1. rubidium silver tin germanide (Rb<sub>2</sub>Ag<sub>6</sub>SnGe) (space group R3m): DFT (r2SCAN) ρ<sub>calc</sub> 6.238 g/cm3, mean nearest-neighbour (NN) spacing 2.774 Å, lattice parameter a 7.155 Å, cell parameter along the c axis 18.18 Å, average distance from the Ag site to its first coordination shell 2.745 Å
2. Ta3Ir4Ag (space group P4/mmm): DFT (r2SCAN) ρ<sub>calc</sub> 18.28 g/cm3, mean nearest-neighbour (NN) spacing 2.742 Å, lattice parameter a 2.929 Å, cell parameter along the c axis 15.03 Å, Ag-site bond length averaged over the 12 nearest neighbours 2.917 Å
3. intermetallic CoFePdNi (space group P2/m): DFT (PBEsol) ρ<sub>calc</sub> 9.792 g/cm3, mean nearest-neighbour (NN) spacing 2.527 Å, lattice parameter a 4.448 Å, b lattice parameter 2.558 Å, cell parameter along the c axis 4.465 Å, ∠(a, c) of the conventional cell 110.9 deg
4. copper indium bismuth antimonide (Cu<sub>6</sub>In<sub>2</sub>BiSb) (space group P-6m2): DFT (r2SCAN) ρ<sub>calc</sub> 8.716 g/cm3, mean nearest-neighbour (NN) spacing 2.554 Å, lattice parameter a 4.429 Å, cell parameter along the c axis 10.56 Å, Cu-site bond length averaged over the 11 nearest neighbours 2.817 Å
5. hafnium tantalum nitride (Hf<sub>3</sub>Ta<sub>2</sub>N<sub>5</sub>) (space group C2/m): DFT (r2SCAN) ρ<sub>calc</sub> 14.37 g/cm3, mean nearest-neighbour (NN) spacing 2.207 Å, lattice parameter a 10.60 Å, b lattice parameter 3.155 Å, cell parameter along the c axis 7.665 Å, ∠(a, c) of the conventional cell 119.2 deg
6. orthorhombic aluminum tungstate: DFT (r2SCAN) ρ<sub>calc</sub> 5.055 g/cm3, mean nearest-neighbour (NN) spacing 1.781 Å, lattice parameter a 12.61 Å, b lattice parameter 9.075 Å, cell parameter along the c axis 9.158 Å, Al-site bond length averaged over the 6 nearest neighbours 1.887 Å; vs experiment: density = 5080 kg/m³
7. TbOF (space group P4/nmm): DFT (PBEsol) ρ<sub>calc</sub> 9.172 g/cm3, mean nearest-neighbour (NN) spacing 2.291 Å, lattice parameter a 3.394 Å, cell parameter along the c axis 6.097 Å, O-site bond length averaged over the 13 nearest neighbours 2.691 Å; vs experiment: TbOF (phase not stated): density = 7.89 g/cm³
8. TaIrGe (space group P-42m): DFT (r2SCAN) ρ<sub>calc</sub> 13.51 g/cm3, mean nearest-neighbour (NN) spacing 2.599 Å, lattice parameter a 6.118 Å, cell parameter along the c axis 5.858 Å
9. intermetallic PtFe<sub>15</sub> (space group Pm-3m), +1% uniaxial strain along [001]: DFT (PBEsol) ρ<sub>calc</sub> 9.442 g/cm3, mean nearest-neighbour (NN) spacing 2.424 Å, distance from platinum to the closest atom in its first coordination shell 2.510 Å, longest Pt–X distance (X = first-shell neighbor) 2.857 Å, average lateral strain -0.345 %
10. In4BiAs2Sb (space group C2): DFT (r2SCAN) ρ<sub>calc</sub> 5.987 g/cm3, mean nearest-neighbour (NN) spacing 2.729 Å, lattice parameter a 6.381 Å, b lattice parameter 19.12 Å, cell parameter along the c axis 12.82 Å, ∠(a, c) of the conventional cell 90.00 deg
11. Mo2Pt2Se5Te3 (space group P3m1): rVV10 ρ<sub>calc</sub> 7.865 g/cm3, mean nearest-neighbour (NN) spacing 2.647 Å, lattice parameter a 3.728 Å, cell parameter along the c axis 23.85 Å, Mo-site bond length averaged over the 6 nearest neighbours 2.716 Å
12. intermetallic Sc<sub>3</sub>Pd<sub>2</sub>Hg (space group P4/mmm): DFT (r2SCAN) ρ<sub>calc</sub> 7.967 g/cm3, mean nearest-neighbour (NN) spacing 2.876 Å, Pd-site bond length averaged over the 8 nearest neighbours 2.852 Å